First-principles data

## zinc selenide (Zn2Se7) (C2)
r²SCAN+rVV10 results
energy of formation: -0.29 eV/atom

## Pt-Zn-Ga compound PtZnGa (F-43m), wavelength: 532, thickness: 10
PBE, for the best-conducting or the mean polarisation results
energy of the lowest plasmon for the best-conducting or the mean polarisation: 14.04 eV